First-principles data

Compound, System, Method, Remark, ²H QCC (C_Q) [MHz], Electric field gradient asymmetry parameter
underdense amorphous InGaZnO4 of density 4.75 g/cm³, "H atom (of a hydroxyl; nearest O at 0.965 and 2.66 Å; its O has Zn at 2.11 Å (which has 3 O), In at 2.16 Å (5 O), Ga at 2.28 Å (5 O)) at interstitial H (charge -1; as a hydroxyl; nearest metals Zn at 2.6 Å, In at 2.7 Å, Ga at 2.7 Å, Zn at 2.8 Å and Ga at 2.9 Å)", HSE06 on r²SCAN geometries, "such values missed their lab check, which had only other elements; a learned potential made the glass; metals trap two of the electrons, and in HSE06 such forms are almost never as stable as charge +1; includes a lasting rearrangement of the glass", 0.305, 0.04